LaPrS2Cl2 (space group P4mm), 1 + 1 superlattice; PET-OMat-S (machine-learned potential); Debye temperature (elastic) 292.3 K
Nb5Ag (space group Cmmm); PET-MAD-S 1.6 (machine-learned potential); Debye temperature (elastic) 250.6 K
LiCoIrSi (space group P3m1), 3 + 3 superlattice; DFT (PBEsol); Debye temperature (elastic) 504.2 K
K2Na2PoTe (space group P4mm), 1/1 SL; PET-MAD-S 1.6 (machine-learned potential); Debye temperature (elastic) 165.6 K
CaCuAuSn2 (space group P2/m), 1/1 SL; DFT (PBEsol); Debye temperature (elastic) 203.3 K
Lu2MnNi2 (space group Immm); PET-OMat-S (machine-learned potential); Debye temperature (elastic) 242.2 K
Au2Ti (space group Cmcm); EAM (force field); Debye temperature (elastic) 173.4 K
Fe3Co3Pt2 (space group Pmm2), 1 + 1 superlattice; PET-OMat-S (machine-learned potential); Debye temperature (elastic) 421.3 K
ordered YSn0.5Ge0.5 (space group Amm2), 1/1 SL; MACE-MPA-0 (machine-learned potential); Debye temperature (elastic) 303.9 K
TaNbAsP (space group Cm), 1/1 SL; PET-MAD-S 1.6 (machine-learned potential); Debye temperature (elastic) 420.9 K
LaNi2Pb (space group Pmma); PET-OMat-S (machine-learned potential); Debye temperature (elastic) 185.9 K
In4SbAs2P (space group Pm), 2/2 SL; PET-OMat-S (machine-learned potential); Debye temperature (elastic) 226.1 K
Zr3SiB (space group Cmcm); PET-OMat-S (machine-learned potential); Debye temperature (elastic) 428.2 K
Sc2BiSb (space group P3m1), 2/2 SL; MACE-MPA-0 (machine-learned potential); Debye temperature (elastic) 261.8 K
V2RuPt (space group Pmmm), 1/1 SL; DFT (PBEsol); Debye temperature (elastic) 362.0 K
Al2Ga2Se3STe2 (space group Cm), 1/1 SL; SevenNet-l3i5 (machine-learned potential); Debye temperature (elastic) 184.4 K